Simulation summary

| crystal | space group | case | theory | remark | result |
|---|---|---|---|---|---|
| MgPb3Se2Te2 | Cmmm | - | M06-HF | - | calculated E_g 5.70 eV |
| orthorhombic Ru4Cu3Ag2 | No. 44 | at 2 GPa | r2SCAN meta-GGA | - | a-axis lattice constant 3.848 Å; lattice constant b 8.055 Å; c-axis lattice parameter 7.891 Å; density ρ 11.01 g/cm³; average nearest-neighbor distance ⟨d_NN⟩ 2.581 Å; min. Ag–1NN distance 2.560 Å |
| hexagonal In3Y3RhCuZn | No. 190 | - | MS-B86bl | doubtful: it includes the strain energy of another functional's geometry | E_f -0.62 eV atom⁻¹ |
| alpha-Bi | - | +2% biaxial strain parallel to (10-10), zero out-of-plane strain | HSE06 hybrid DFT | - | near-Fermi-level density of states (DOS, window half-width ≈ 0.2 eV) 0.052 states/eV per atom |
| rhombohedral Ag3CuBr8 | No. 166 | at 1 GPa | r2SCAN meta-GGA | - | relative volume change -2.145 % |
| triclinic C7H8N2O2 | No. 2 | - | DFT-LDA | - | m_h* (harmonic average over directions) 2.307 m₀ |
| KrF2 | I4/mmm | at 4 GPa | r²SCAN+D3(BJ) | - | V/N 15.4 Å³/atom |
| Mn2Ga3 | P-3m1 | -3.6% biaxial strain in the (0001) plane, other dimensions held | PBEsol+DMFT | - | largest screened d-shell local moment in the paramagnetic phase 1.515 μ_B; largest instantaneous d-shell magnetic moment 2.391 μ_B; mass enhancement factor 3.225 |
| KMoOsO6 | P312 | - | LDA+U | - | near-Fermi-level density of states (DOS, window half-width ≈ 0.2 eV) 0.618 states/eV per atom; spin polarisation near the Fermi level 11.31 %; maximum local spin moment 0.864 μ_B |
| monoclinic FeCoNi2B4 | No. 6 | uniaxial strain ∥ [100]: +3% | MACE-MPA-0 (machine-learned potential) | - | strain energy 6.480 meV per atom; applied uniaxial stress (σ > 0 for tension) 8.361 GPa |
| Al4AsSb3 | Cm | on the lattice of Al4PSb3 | TPSS | - | calculated E_g 0.69 eV |
| cubic Ba2RuZnO6 | No. 225 | - | vdW-DF2 | not the ground state | net spin moment 0.20 Bohr magnetons per atom |
| Ga2PAs | P3m1 | - | r2SCAN meta-GGA | - | lowest zone-centre optic mode frequency (negative when imaginary) 55.36 cm⁻¹ |
| tetragonal Pd4Ag3Al | No. 139 | using the Pd4Zn3Al cell parameters | r²SCAN+SOC | - | calculated E_g 0.00 eV |
| trigonal CaK2Se2 | No. 164 | +1.6% equibiaxial strain in (10-10) | r2SCAN meta-GGA | - | electron effective mass m* 0.28 m₀ |
| tetragonal Co2Sn3 | No. 116 | - | SCAN | doubtful | net spin moment 0.37 Bohr magnetons per atom |
| Ir5Si3 | Cmmm | - | r2SCAN meta-GGA | - | V/N 13.5 Å³/atom |
| Hf3Zr3PtCu | R3 | - | PET-OMat-S (machine-learned potential) | - | bulk modulus B 114 GPa |
| cubic Ti3As | No. 223 | - | MACE-MPA-0 (machine-learned potential) | - | E_f -0.53 eV atom⁻¹ |
| tetragonal Sr2InBi5 | No. 139 | using the Ca2InBi5 cell parameters | r2SCAN meta-GGA | - | near-Fermi-level density of states (DOS, window half-width ≈ 0.2 eV) 0.526 states/eV per atom |
| tetragonal Sr6SiGeO2 | No. 123 | - | r2SCAN meta-GGA | - | bulk modulus B 52 GPa |
| rhombohedral SnZnGe2O6 | No. 146 | ordered R3 structure with 29% unlike-atom pairs | SevenNet-l3i5 (machine-learned potential) | - | maximum zone-centre phonon frequency ω_max of the modelled cell 658.1 cm⁻¹; energy difference ΔE with respect to the R3 arrangement having 100% dissimilar-atom pairs -38.09 meV per atom |
| rhombohedral GaBPAs | No. 160 | - | r2SCAN meta-GGA | - | E_f -0.06 eV atom⁻¹ |
| orthorhombic FeRu3Al12 | No. 38 | -2.25% biaxial strain parallel to (001), zero out-of-plane strain | r2SCAN meta-GGA | - | strain energy 16.10 meV per atom; mean in-plane normal stress in the tension-positive convention -7.040 GPa |